| formula | case | theory | remark | onset of the O K-edge absorption (where the cross-section reaches 0.25 Mb) [eV] | centroid of the O K-edge absorption (over 528 to 548 eV) [eV] | peak energy of the O K-edge absorption (1st of 4 peaks) [eV] | peak energy of the O K-edge absorption (2nd of 4 peaks) [eV] | peak energy of the O K-edge absorption (3rd of 4 peaks) [eV] | peak energy of the O K-edge absorption (4th of 4 peaks) [eV] |
|---|---|---|---|---|---|---|---|---|---|
| a-InGaZnO₄ (cooling rate 3 K/ps) | O atom (neighbours Ga at 1.84 Å (which has 4 O), Zn at 1.94 Å (4 O), In at 2.14 Å (6 O); 3.08 Å from the defect) at an O vacancy (charge +2; the missing O was bonded to 1 Ga and 2 Zn; nearest metals Ga at 2.0 Å, Zn at 2.1 Å, Zn at 2.7 Å, Ga at 3.1 Å and Ga at 3.1 Å), 1 eV smearing, energy calibration from the experimental ZnO peak position | r²SCAN with half a core hole | such values missed their lab check; a learned potential made the glass; the structure isn't a minimum in HSE06; includes a lasting rearrangement of the glass | 532.06 | 538.79 | 534.6 | 538.1 | 542.8 | 546.3 |